Simulation summary

At the r2SCAN level, rhodium diffusing interstitially in WSi2 (tungsten silicide) (space group I4/mmm, No. 139) shows a m_Rh at the TS of 0 μB, a transition-state relaxation volume of 26.7 Å³, a minimum Rh-Si distance at the transition state of 2.12 Å and a minimum Rh-W distance at the transition state of 2.46 Å.

According to r2SCAN, an added Rh atom in ZrB2 (space group P6/mmm) (having taken the site of one B, which it pushed off) has a magnetic moment on the Rh atom of 0 μB, a relaxation volume ΔV_rel of 27.6 Å³, a minimum Rh-B distance of 2.04 Å and a minimum Rh-Zr distance of 2.65 Å.